calcium yttrium copper silicide CaYCu2Si2 (#164) by DFT-r2SCAN (remark: metallic, and in good metals electrons carry most of the heat) -> B/G 1.64, P-wave velocity V_P 5.80 km s⁻¹, speed of sound (transverse waves) 3.36 km s⁻¹, average sound speed v_avg 3.73 km s⁻¹, Debye temperature 414 K, minimum lattice thermal conductivity κ_min 0.97 W/m-K
Cs2Na2P2Se6 (#12) by r2SCAN+rVV10 shifted to the HSE06 gap -> RI (long-wavelength limit) 2.09, electronic part of the relative permittivity (ε_el) 4.36, n(589 nm) 2.20, birefringence in the long-wavelength limit 0.172, Δn(589 nm) 0.208, direct optical absorption onset E_onset at 1 μm⁻¹ 3.02 eV
C4H3KN2O4 (C2/c) by r2SCAN+rVV10 -> electron effective mass along a direction 37° from [001] 2.2 m₀, electron eff. mass (37° off the (100) normal) 12 m₀, electron effective mass along the b axis 46 m₀
calcium palladium oxide CaPd3O4 (#223) by DFT-r2SCAN -> number of 4d electrons per palladium atom in filled states 8.6, occupied Pd 4d band center relative to the Fermi level -3.10 eV, number of 2p electrons per oxygen atom in filled states 5.0, occupied O 2p band center relative to the Fermi level -4.85 eV
rubidium indium tin chloride RbInSn2Cl6 (#15), Sn-119 Moessbauer spectrometry by r2SCAN+rVV10 -> Sn isomer shift δ (vs. CaSnO3 or SnO2) 3.49 mm/s, Sn quadrupole splitting 1.30 mm/s, V_zz at the Sn nucleus -15.7 ×10²¹ V/m², electric field gradient asymmetry η at the tin nucleus 0.14
iridium gallium germanide IrGaGe (#216) by DFT-r2SCAN -> DOS at E_F with SOC 0.55 per eV per atom
Zr3TiSb4 (R3) by DFT-r2SCAN -> ε′(633 nm) 6.4, optical dielectric constant (imaginary part, 633 nm) 19
sodium holmium scandium selenide Na3HoSc2Se6 (#12) by DFT-r2SCAN -> density of states effective mass for electrons 1.6 m₀, effective density of states in the conduction band at 300 K 5.2e+19 cm⁻³, CB1–CB2 separation 0.24 eV, hole effective mass 0.65 m₀, hole DOS effective mass 1.4 m₀, 300 K effective density of valence-band states N_V 4e+19 cm⁻³
Sr2CuO2F2 (#139) by r2SCAN+U -> average Bader volume of Sr 16.7 Å³, average Bader volume of Cu 9.2 Å³, average Bader volume of O 12.0 Å³, average Bader volume of F 16.3 Å³
K6SrCl8 (Fm-3m) by r2SCAN+rVV10 -> density of states effective mass for electrons 0.46 m₀, effective density of states in the conduction band at 300 K 7.9e+18 cm⁻³, CB1–CB2 separation 0.89 eV, hole effective mass 6.8 m₀, hole DOS effective mass 10 m₀, 300 K effective density of valence-band states N_V 8.4e+20 cm⁻³
Sr-Pt-Au compound Sr4PtAu3 (#25) by DFT-r2SCAN -> K_0 46 GPa
scandium nickel arsenide ScNiAs (#186) by DFT-r2SCAN -> average Bader charge of Sc 1.56 e, average Bader charge of Ni -0.44 e, average Bader charge of As -1.12 e